{"compound": "NbV2B6", "space_group": "P6/mmm", "method": "PET-OMAD-S (machine-learned potential)", "remark": "without LO-TO splitting", "highest zone-center phonon [cm⁻¹]": 967}